Computed values

Within HSE06, GeSi2O6 in C2/c is found to have a theoretical Eg^dir of 5.85 eV.
BiMg2VO6 in Pnma was studied in derived from HSE06, and from the study of self-trapping (r2SCAN, with the carrier's self-interaction removed), with any spin-orbit correction, where its theoretical electron polaron level relative to the valence band maximum, with any spin-orbit correction to Eg equals 2.49 eV.